DFT results

Compound; Symmetry; Case; Theory; Lattice thermal conductivity κL of an individual 100 nm crystallite along the a axis [W m⁻¹ K⁻¹]; Single-grain lattice thermal conductivity κl (b axis, 100 nm grain) [W m⁻¹ K⁻¹]; Intragrain lattice thermal conductivity along c for a grain size of 100 nm [W m⁻¹ K⁻¹]
yttrium molybdenum oxide (Y3MoO6); No. 148; at 600 K; r2SCAN+U; 5.0; 5.0; 4.1
MgB2C2; No. 58; at 600 K; DFT (r2SCAN); 29; 4.2; 42
Ba4As2S; No. 122; at 600 K; r2SCAN+rVV10; 0.54; 0.54; 0.57
BaCaZnP2; Cmc21; at 600 K; r2SCAN+rVV10; 1.8; 0.63; 0.86
calcium scandium titanium oxide (CaSc2TiO6); No. 146; at 600 K; DFT (r2SCAN); 3.2; 3.2; 2.9
stibivanite (VSb2O5); No. 15; at 300 K; r2SCAN+U; 1.8; 0.76; 4.0
CuNi2(PO4)2; No. 14; at 300 K; r2SCAN+U; 5.9; 5.3; 5.6
lithium indium fluoride (LiInF4); No. 60; at 300 K; DFT (r2SCAN); 3.5; 1.5; 3.0
Sr3PbF8; I4/mmm; at 300 K; DFT (r2SCAN); 2.4; 2.4; 2.2
SrSi7N10; No. 7; at 600 K; DFT (r2SCAN); 2.5; 2.5; 3.3
yttrium vanadium oxide (YVO3); No. 185; at 300 K; r2SCAN+U; 5.9; 5.9; 6.7
barium lutetium indium selenide (Ba2LuInSe5); No. 36; at 300 K; r2SCAN+rVV10; 2.3; 0.65; 0.93
indium gallium aluminum oxide (InGaAl2O6); No. 15; at 600 K; DFT (r2SCAN); 2.6; 2.1; 3.5
cobalt manganese aluminum oxide (CoMnAlO4); No. 91; at 300 K; r2SCAN+U; 8.6; 8.6; 7.5
silver bismuth aluminum sulfide (Ag2BiAlS4); No. 31; at 300 K; DFT (r2SCAN); 0.85; 0.38; 0.47
strontium manganese tin oxide (Sr2MnSn2O8); No. 12; at 600 K; r2SCAN+U; 2.5; 3.9; 3.3